Computed values

Task: estimate the SevenNet-0+D3(BJ) (machine-learned potential) result for ZnAg₂Ba₂O₂Se₂ [I4/mmm].
Answer: lowest optical phonon frequency at Γ (imaginary shown as negative) 44.18 1/cm

Q: What does SevenNet-0 (machine-learned potential) give for Nb₈TaZr₃ [R3m]?
A: The lowest optical phonon frequency at Γ (imaginary shown as negative) is 48.21 1/cm.

Task: estimate the rVV10 result for C2H9N11O8 [C2/c] (at 2 GPa).
Answer: lowest optical phonon frequency at Γ (imaginary shown as negative) 35.23 1/cm

Task: estimate the HSE06 hybrid DFT result for ZnKRbSe [F4̄3m].
Answer: lowest optical phonon frequency at Γ (imaginary shown as negative) 55.82 1/cm

Task: estimate the SevenNet-l3i5 (machine-learned potential) result for Au₂Pd₇ [P3̄1m].
Answer: lowest optical phonon frequency at Γ (imaginary shown as negative) 61.23 1/cm

Task: estimate the DFT (PBEsol) result for YScCO [R-3m].
Answer: lowest optical phonon frequency at Γ (imaginary shown as negative) -66.59 1/cm

Task: estimate the PET-MAD-S 1.6 (machine-learned potential) result for In4AlAs2Sb3 [Imm2].
Answer: lowest optical phonon frequency at Γ (imaginary shown as negative) 36.94 1/cm

Task: estimate the MACE-MPA-0 (machine-learned potential) result for SnB2MoO6 [R-3].
Answer: lowest optical phonon frequency at Γ (imaginary shown as negative) 86.19 1/cm

Q: What does DFT (PBEsol) give for Ca₂SbI [P3m1] (in the unit cell of Ca₂BiI)?
A: The lowest optical phonon frequency at Γ (imaginary shown as negative) is 48.22 1/cm, the orientationally averaged electronic relative permittivity εr,∞ is 5.834 and the long-wavelength refractive index n∞ averaged over polarisation directions is 2.415.

Task: estimate the SevenNet-0 (machine-learned potential) result for Ca2GdIr [Cmcm].
Answer: lowest optical phonon frequency at Γ (imaginary shown as negative) 41.57 1/cm

Task: estimate the r2SCAN meta-GGA result for USrCa₂O₆ [R3̄].
Answer: lowest optical phonon frequency at Γ (imaginary shown as negative) 125.1 1/cm, orientationally averaged electronic relative permittivity εr,∞ 3.682, long-wavelength refractive index n∞ averaged over polarisation directions 1.919 and birefringence Δn (ne − no) 0.071

Task: estimate the PET-MAD-S 1.6 (machine-learned potential) result for Mg2CdZnS4 [Cm].
Answer: lowest optical phonon frequency at Γ (imaginary shown as negative) 60.48 1/cm

Q: What does PET-OMAD-S (machine-learned potential) give for Al₂NaKGe₂ [P4mm] (under 6 GPa pressure)?
A: The lowest optical phonon frequency at Γ (imaginary shown as negative) is 100.5 1/cm.

Q: What does r2SCAN meta-GGA give for NbCu2Al [P4/mmm]?
A: The lowest optical phonon frequency at Γ (imaginary shown as negative) is 151.9 1/cm.

Task: estimate the PET-OMat-S (machine-learned potential) result for PtCo₂SiO₄ [Fmm2].
Answer: lowest optical phonon frequency at Γ (imaginary shown as negative) 52.85 1/cm

Task: estimate the PET-MAD-S 1.6 (machine-learned potential) result for AuGa₃Ag₁₂ [Fmm2].
Answer: lowest optical phonon frequency at Γ (imaginary shown as negative) 55.09 1/cm

Task: estimate the PET-MAD-S 1.6 (machine-learned potential) result for SnGa₂ZnN₄ [Pm].
Answer: lowest optical phonon frequency at Γ (imaginary shown as negative) 109.0 1/cm

Task: estimate the DFT (PBEsol) result for InPt₆Co [P4/mmm] (remark: not the ground state).
Answer: lowest optical phonon frequency at Γ (imaginary shown as negative) 76.72 1/cm

Task: estimate the PET-OMat-S (machine-learned potential) result for Pt₅Dy₂Si₂ [P4/mmm].
Answer: lowest optical phonon frequency at Γ (imaginary shown as negative) 67.80 1/cm

Q: What does PET-OMAD-S (machine-learned potential) give for Bi₂Ca₂Sr₂Se [I4/mmm]?
A: The lowest optical phonon frequency at Γ (imaginary shown as negative) is 33.34 1/cm.

Q: What does r2SCAN meta-GGA give for BiMgTlI₆ [P312]?
A: The lowest optical phonon frequency at Γ (imaginary shown as negative) is 20.36 1/cm.

Task: estimate the PET-MAD-S 1.6 (machine-learned potential) result for Zn6Se5Te [P-3m1].
Answer: lowest optical phonon frequency at Γ (imaginary shown as negative) -48.84 1/cm

Task: estimate the Stillinger-Weber (force field) result for ZnHgSeTe [R3m].
Answer: lowest optical phonon frequency at Γ (imaginary shown as negative) 56.52 1/cm

Q: What does PET-OMat-S (machine-learned potential) give for Ge [C2/m]?
A: The lowest optical phonon frequency at Γ (imaginary shown as negative) is 57.22 1/cm.

Q: What does PET-OMat-S (machine-learned potential) give for Ge₇Si₄C₃ [R3m]?
A: The lowest optical phonon frequency at Γ (imaginary shown as negative) is 44.79 1/cm.

Q: What does MACE-MPA-0 (machine-learned potential) give for BiCaSe₂Br [C2/m]?
A: The lowest optical phonon frequency at Γ (imaginary shown as negative) is 19.97 1/cm.

Q: What does PET-OMAD-S (machine-learned potential) give for Cu₃Ta₅ [P4/mmm]?
A: The lowest optical phonon frequency at Γ (imaginary shown as negative) is 48.16 1/cm.

Task: estimate the DFT (PBEsol) result for Tl₄RhLaSi₂ [P4/mmm].
Answer: lowest optical phonon frequency at Γ (imaginary shown as negative) 30.03 1/cm

Q: What does MACE-MPA-0 (machine-learned potential) give for Co₂V₃ [C2/c]?
A: The lowest optical phonon frequency at Γ (imaginary shown as negative) is 31.20 1/cm.

Task: estimate the MACE-MPA-0 (machine-learned potential) result for RuFeLaBaO₆ [I4̄].
Answer: lowest optical phonon frequency at Γ (imaginary shown as negative) -74.61 1/cm

Q: What does PET-OMAD-S (machine-learned potential) give for AlZn₄Cu₅ [P4/mmm]?
A: The lowest optical phonon frequency at Γ (imaginary shown as negative) is 70.63 1/cm.

Q: What does DFT (PBEsol) give for MnSTe [F4̄3m]?
A: The lowest optical phonon frequency at Γ (imaginary shown as negative) is 103.4 1/cm.